Computed values

| Crystal | Symmetry | System | Theory | Result |
|---|---|---|---|---|
| SrYIr4C4 | F222, orthorhombic | under 4 GPa pressure | DFT-PBEsol | largest Ir–ligand distance in the first coordination shell 2.179 Å; relative volume change -1.821 % |
| IrMoO5 | Amm2 | -0.8% biaxial strain in the (001) plane | DFT-r2SCAN | largest Ir–ligand distance in the first coordination shell 2.056 Å; strain component in the direction normal to (001) 0.346 % |
| Mo4IrPt2Ag | Pmm2 | +0.75% biaxial strain in the (001) plane | DFT-r2SCAN | largest Ir–ligand distance in the first coordination shell 2.788 Å; strain component in the direction normal to (001) -0.544 % |
| Ir2PtNiSi4 | Amm2 | -3.6% biaxial strain in the (010) plane | DFT-PBEsol | largest Ir–ligand distance in the first coordination shell 2.597 Å; strain component in the direction normal to (010) 8.230 % |
| Na4RuIrO6 | C2, monoclinic | under uniaxial strain of +1.5% in the [100] direction | DFT-PBEsol | largest Ir–ligand distance in the first coordination shell 2.057 Å; mean lateral strain ε_lat -0.430 % |
| Ti3IrSi4 | Pm, monoclinic | +1.6% isotropic strain within the (001) plane | DFT-r2SCAN | largest Ir–ligand distance in the first coordination shell 2.688 Å; strain component in the direction normal to (001) -1.778 % |
| W2IrPt | Pmm2 | +3% uniaxial strain along [010] | DFT-r2SCAN | largest Ir–ligand distance in the first coordination shell 2.835 Å; mean lateral strain ε_lat -0.666 % |
| IrPtNi2Si4 | Pm | -1% biaxial strain in the (100) plane | DFT-PBE | largest Ir–ligand distance in the first coordination shell 2.817 Å; strain component in the direction normal to (100) 0.976 % |
| RuIr2Co | C2/m, monoclinic | +0.8% isotropic strain within the (001) plane | DFT-PBE | largest Ir–ligand distance in the first coordination shell 2.710 Å; strain component in the direction normal to (001) -0.525 % |
| TiPtIr2Si4 | Pm | -1.5% uniaxial strain along [001] | DFT-PBEsol | largest Ir–ligand distance in the first coordination shell 3.007 Å; mean lateral strain ε_lat 0.586 % |
| RuIr2NbO8 | Cmm2 | +0.5% biaxial strain in the (001) plane | DFT-PBEsol | largest Ir–ligand distance in the first coordination shell 2.070 Å; strain component in the direction normal to (001) -0.500 % |